Calculated properties

| crystal | case | theory | remark | result |
|---|---|---|---|---|
| CH3CH(CH3)OH adsorbed on Ir(111) precovered with 7.8 CO per nm² | 1.03 nm² cell | RPBE//rev-vdW-DF2 | the same calculation in rev-vdW-DF2 missed its lab check on clean surfaces; the layer rearranges into a higher form than its reference, and a lower one may exist | surface binding energy of the adsorbate, Eb (negative if bound) 0.99 eV; ΔΔE_ads vs. clean surface (positive = weaker binding) 0.96 eV |
| acetic acid adsorbed on GaN(10-10), with one OH on each top Ga and one H on each top N | undissociated, 1.01 molecules/nm² | HSE06-D3//r2SCAN+rVV10 | not checked against measurements | adsorption energy, negative when adsorption is favourable -0.95 eV |